CrMnIr₂B₂ [Amm2] by DFT-PBE => maximum atom-resolved spin moment 3.520 μB
NiBr₂, freestanding sheet, uniaxial ΔL/L0 = +2% along the in-plane direction orthogonal to a shortest lattice vector by DFT-HSE06 => maximum atom-resolved spin moment 1.523 μB
Li₃LuV₄O₁₂ [P1] by PBE+U => maximum atom-resolved spin moment 0.990 μB
ilmenite-type MnSnO₃ [R3̄], +3% isotropic strain within the (0001) plane by DFT (LDA) => maximum atom-resolved spin moment 4.722 μB
CrFeAlSb [P2₁], uniaxial [001] strain of +1% by DFT-PBE => maximum atom-resolved spin moment 2.145 μB, strain energy 0.684 meV atom⁻¹, uniaxial stress (+ tensile, − compressive) 1.407 GPa
Mg₃MnTe₄ [P4̄m2] by DFT (LDA) => maximum atom-resolved spin moment 4.280 μB
ZnFeGa₄O₈ [F4̄3m], external pressure of 9 GPa by DFT-PBEsol => maximum atom-resolved spin moment 3.134 μB
Na2Bi2Fe2O7 [P-3m1] by DFT-r2SCAN => maximum atom-resolved spin moment 3.960 μB
SrTlCr₂F₁₁ [I4/m] by PBE+U => maximum atom-resolved spin moment 2.930 μB
VSn₂S₆ [P3̄m1] by HSE03 => maximum atom-resolved spin moment 1.215 μB
LiCaTiH6 [F-43m], on the lattice of LiSrTiH6 by DFT-r2SCAN => maximum atom-resolved spin moment 0.737 μB
SnReTe₄ [P6̄m2], external pressure of 3 GPa by HSEsol => maximum atom-resolved spin moment 0.682 μB
Pb₂MnMoO₆ [C2/m] by DFT-r2SCAN => maximum atom-resolved spin moment 4.470 μB
RuWO5 [I4mm] by DFT-HSE06 => maximum atom-resolved spin moment 0.604 μB
PbRuO₃ [Pm3̄m], external pressure of 10 GPa by DFT-HSE06 => maximum atom-resolved spin moment 1.087 μB
Lu₃Mn₂Pb₂Ge [Cmcm] by DFT-PBE => maximum atom-resolved spin moment 3.160 μB